Computed values

## a-In–Ga–Zn–O with cation ratio In:Ga:Zn = 2:3:1, In atom (bonded to 5 O; to 4 O without the defect; 2.59 Å from the defect) at interstitial H (charge +1; as a hydroxyl; nearest metals Ga at 2.3 Å, Zn at 2.5 Å, In at 2.6 Å, Ga at 3.0 Å and In at 3.2 Å)
HSE06 on r²SCAN geometries results
remark: such values missed their lab check, which had only other elements; a learned potential made the glass
¹¹⁵In quadrupolar coupling constant C_Q: -227 MHz

## amorphous In-Zn oxide (In:Zn = 2:1), In atom (bonded to 5 O; 3.22 Å from the defect) at an O vacancy holding two H (charge +2; as one H on metal and a hydroxyl; the missing O was bonded to 3 In and 1 Zn; nearest metals In at 2.1 Å, In at 2.1 Å, In at 2.6 Å, Zn at 2.9 Å and In at 3.2 Å)
LAK on r²SCAN geometries results
remark: such values missed their lab check, which had only other elements; a learned potential made the glass; the sign means little, as η is near 1
¹¹⁵In quadrupolar coupling constant C_Q: 156 MHz

## a-In–Ga–Zn–O with cation ratio In:Ga:Zn = 1:1:2, In atom (bonded to 6 O; 3.86 Å from the defect) at an O vacancy holding one H (charge -1; as H on metal; the missing O was bonded to 2 In and 2 Zn; nearest metals Zn at 1.7 Å, Zn at 2.0 Å, In at 2.1 Å, In at 2.1 Å and In at 3.1 Å)
LAK on r²SCAN geometries results
remark: such values missed their lab check, which had only other elements; a learned potential made the glass; it may ionize in a larger cell; metals trap two of the electrons, and in HSE06 such forms are almost never as stable as charge +1; the sign means little, as η is near 1
¹¹⁵In quadrupolar coupling constant C_Q: 178 MHz

## am-In2O3, In atom (bonded to 5 O; to 4 O without the defect; 2.84 Å from the defect) at interstitial H (charge -1; as a hydroxyl; nearest metals In at 2.6 Å, In at 2.7 Å, In at 2.8 Å, In at 2.8 Å and In at 2.9 Å)
r2SCAN results
remark: such values missed their lab check, which had only other elements; a learned potential made the glass; metals trap two of the electrons, and in HSE06 such forms are almost never as stable as charge +1; includes a lasting rearrangement of the glass
¹¹⁵In quadrupolar coupling constant C_Q: -170 MHz
asymmetry parameter of the nuclear quadrupole interaction: 0.52